Task: estimate the DFT (PBE) result for orthorhombic Bi₂Au₂Ba (space group Cmmm).
Answer: enthalpy of formation -0.41 eV/atom

Task: estimate the r2SCAN+D4 result for orthorhombic MoO₂Cl₂ (space group Cmc2₁).
Answer: enthalpy of formation -1.66 eV/atom
Experimentally, MoO2Cl2 (phase not stated) has a formation enthalpy of -173.1 kcal/mol, or -1.501 eV/atom.

Q: What does rev-vdW-DF2 give for orthorhombic SnF₂ (space group Cmcm)?
A: The enthalpy of formation is -2.30 eV/atom.
As measured, SnF2 (C2/c) has a formation enthalpy of -648.5 kJ/mol (298.15 K).

Q: What does DFT (r2SCAN) give for trigonal Cu₂NaS₂ (space group P-3m1)?
A: The enthalpy of formation is -0.65 eV/atom.

Q: What does hybrid DFT (HSE06) give for antifluorite K₂O?
A: The enthalpy of formation is -0.97 eV/atom.
When it is measured, the formation enthalpy is -361.5 kJ/mol (298 K).

Q: What does DFT (r2SCAN) give for half-Heusler CoHfSb?
A: The enthalpy of formation is -0.70 eV/atom.

Task: estimate the DFT (PBEsol) result for hexagonal Hf₂GeP (space group P6₃/mmc).
Answer: enthalpy of formation -0.99 eV/atom

Task: estimate the r2SCAN+rVV10 result for monoclinic Al₂PbI₈ (space group P2/c).
Answer: enthalpy of formation -0.75 eV/atom

Q: What does DFT (r2SCAN) give for orthorhombic Sn₂ZrO₆ (space group Cmmm)?
A: The enthalpy of formation is -2.47 eV/atom.

Q: What does DFT (r2SCAN) give for hexagonal SnAuLa (space group P6₃mc)?
A: The enthalpy of formation is -0.96 eV/atom.

Q: What does r2SCAN+U give for Ba2NiPtO6 (space group P-3m1)?
A: The enthalpy of formation is -1.84 eV/atom.

Q: What does DFT (PBEsol) give for tetragonal Zn₅Pt₁₁Pd₈ (space group P4/mmm)?
A: The enthalpy of formation is -0.27 eV/atom.

Q: What does DFT (r2SCAN) give for HgI4 (space group P-4m2)?
A: The enthalpy of formation is -0.15 eV/atom.

Task: estimate the r2SCAN+rVV10 result for BaAl2Te4 (space group I422).
Answer: enthalpy of formation -1.05 eV/atom

Task: estimate the DFT (r2SCAN) result for trigonal Pb₆GaK₂ (space group P-3m1).
Answer: enthalpy of formation -0.17 eV/atom

Q: What does DFT (PBE) give for hexagonal MoUB₄ (space group P6/mmm)?
A: The enthalpy of formation is -0.54 eV/atom.

Q: What does r2SCAN+rVV10 give for VO₂(R)?
A: The enthalpy of formation is -2.68 eV/atom.
In experiments on VO2 (P42/mnm), the formation enthalpy is -713 kJ/mol, or -2.46 eV/atom (tetragonal).

Q: What does DFT (r2SCAN) give for LiInGa (space group Pnma) (no spin)?
A: The enthalpy of formation is -0.22 eV/atom.

Q: What does DFT (r2SCAN) give for tetragonal Y₂CH (space group I4₁/amd)?
A: The enthalpy of formation is -0.51 eV/atom.

Task: estimate the r2SCAN+rVV10 result for rhombohedral BiLaTe₂ (space group R-3m).
Answer: enthalpy of formation -0.71 eV/atom

Task: estimate the DFT (r2SCAN) result for Sr2HgUO6 (space group R-3m).
Answer: enthalpy of formation -2.81 eV/atom

Task: estimate the DFT (r2SCAN) result for monoclinic UBa₂O₅ (space group C2/c).
Answer: enthalpy of formation -3.37 eV/atom

Q: What does HSE06+D3 give for Pb3SI3Br (space group P21/m)?
A: The enthalpy of formation is -0.73 eV/atom.

Task: estimate the DFT (r2SCAN) result for KLiO (space group Cmce).
Answer: enthalpy of formation -1.57 eV/atom

Q: What does r2SCAN+rVV10 give for monoclinic InBaKBr₄ (space group Cc)?
A: The enthalpy of formation is -1.85 eV/atom.

Task: estimate the r2SCAN+rVV10 result for monoclinic RhTeCl (space group C2/m).
Answer: enthalpy of formation -0.70 eV/atom

Task: estimate the DFT (r2SCAN) result for rhombohedral GaZr₂P₃O₁₂ (space group R-3c).
Answer: enthalpy of formation -2.78 eV/atom

Task: estimate the DFT (r2SCAN) result for rhombohedral Cd₂Ba₂P (space group R-3m).
Answer: enthalpy of formation -0.73 eV/atom

Task: estimate the r2SCAN+rVV10 result for CuAu-type GaCuTe₂.
Answer: enthalpy of formation -0.31 eV/atom
As measured, GaCuTe2 (I-42d) has a formation enthalpy of -168.2 kJ/mol.

Q: What does DFT (r2SCAN) give for cubic GaTl₂NaF₆ (space group Fm-3m)?
A: The enthalpy of formation is -2.62 eV/atom.

Q: What does DFT (r2SCAN) give for monoclinic LiAsP₂O₇ (space group P2₁)?
A: The enthalpy of formation is -2.11 eV/atom.

Task: estimate the DFT (r2SCAN) result for rhombohedral UB₂C (space group R-3m).
Answer: enthalpy of formation -0.49 eV/atom